| formula | symmetry | measured | method | E_form [eV/atom] |
|---|---|---|---|---|
| CdRb2Se4Si | I-42m, #121 | - | r²SCAN+rVV10 | -1.0 |
| scheelite-type cesium perrhenate | - | CsReO4 (Pnma): formation enthalpy = -1076 kJ/mol, or -1.859 eV/atom (298 K) | r²SCAN | -2.1 |
| AsBe2Ge2P3 | C2, #5 | - | HSE06 | -0.3 |
| SZr3 | Cmcm, #63 | - | r²SCAN | -0.9 |